DFT results

When Ag3Cu2Cl5 [C2/m] (-3% biaxial strain in the (010) plane) is calculated with PBEsol (remark: doubtful), the lattice strain perpendicular to the (010) planes is 2.093 %.